DFT results

Q: What does PBEsol give for a neutral Ga vacancy (site 3 of 5) in Ga5AlN3P3 (P3m1) (48-atom cell)?
A: The average outward displacement of the defect's nearest neighbors is 0.100 angstrom and the largest atomic shift in the host crystal is 0.280 angstrom.